DFT results

crystal, symmetry, case, functional, workfunction [eV]
(110) Pd5Zn4Al surface, P4/mmm, 4.4 Å film, r²SCAN+SOC, 4.6